First-principles data

* Co3Fe(PO4)4 [Pm]: r2SCAN+U calculated minimum direct band gap 1.56 eV
* DyCo4B4 [P42/nmc]: r²SCAN (remark: metallic, and in good metals electrons carry most of the heat) bulk/shear modulus ratio 2.01, speed of longitudinal sound waves 6.81 km s⁻¹, transverse sound velocity 3.72 km s⁻¹, average sound speed v_avg 4.15 km s⁻¹, θ_D 582 K, lower limit of lattice thermal conductivity 1.8 W/m·K
* ScTi5 [P-62m]: r²SCAN V_zz at the Sc nucleus 2.38 ×10²¹ V/m², Sc-site field-gradient asymmetry parameter 0.00, magnitude of C_Q(Sc) 12.6 MHz, highest zero-field quadrupole resonance frequency of the Sc nuclei 2.71 MHz
* Sr2CrNbO6 [C2/m]: r2SCAN+U average electron effective mass 0.73 m_0
* La3SnC [P-1]: r²SCAN 5d-projected local density of states at the Fermi level per eV per lanthanum atom 0.80, 4f-projected local density of states at the Fermi level per eV per lanthanum atom 0.088, 5s-projected local density of states at the Fermi level per eV per tin atom 0.011, 5p-projected local density of states at the Fermi level per eV per tin atom 0.23, 2p-projected local density of states at the Fermi level per eV per carbon atom 0.10
* Sr2ScPt4Si3 [P-4m2]: r²SCAN DOS(E_F) (with SOC) 0.41 per eV per atom
* C4H14N2O10S2V [P-1]: r2SCAN+U+rVV10 effective valence band density of states (300 K) 5.7e+20 cm⁻³, separation of the two highest valence bands in the VBM spin channel 0.00 eV, absolute energy difference between the majority- and minority-spin VBMs 1.33 eV
* Y4MgS2 [Cmcm]: r2SCAN+rVV10 4d-projected local density of states at the Fermi level per eV per yttrium atom 0.92, 3p-projected local density of states at the Fermi level per eV per sulfur atom 0.065
* La3ScS6 [R-3]: r2SCAN+rVV10 shifted to the HSE06 gap absorption threshold for vertical transitions at α = 1 μm⁻¹ 3.57 eV, calculated blueshift of the absorption onset from the bandgap 0.06 eV, absorption threshold for vertical transitions at α = 10 μm⁻¹ 3.63 eV, α_dir(589 nm) 0.00 per μm, ideal PCE at 0.5 μm absorber thickness (direct transitions only) 1.0 %
* La21Co8Sn7C12 [Fm-3m]: r²SCAN total magnetic moment per atom 0.08 μ_B/atom
* Ta2Co3Zn2 [R-3m]: r²SCAN ħω_p 2.65 eV, rms electron group velocity at E_F 3.32 ×10⁵ m/s, product of electrical resistivity ρ and carrier mean free path λ 24.0 ×10⁻¹⁶ Ω m², smallest intraband plasma frequency 2.31 eV, largest principal plasma frequency 2.81 eV, resistivity scaling figure of merit ρλ for the best axis 21.0 ×10⁻¹⁶ Ω m²
* CuMn4O8 [C2/m]: r2SCAN+U cell volume per atom 11.7 Å³ per atom